MoCrB4 [Immm]
functional: RPBE
remark: doubtful: it includes the strain energy of another functional's geometry
mixing enthalpy with respect to P6/mmm MoB2 and P6/mmm CrB2: -0.313 meV per atom